Calculated properties

[r2SCAN] monoclinic InGa4AlP6 (C2), Ga-site B (BGa) (site 1 of 4), substitution level 1/12: lattice constant a = 5.488 Å, lattice constant b = 16.36 Å, lattice constant c = 5.498 Å, mean distance from the doped site to its 4 nearest neighbours = 2.070 Å, change in volume per atom = -2.756 %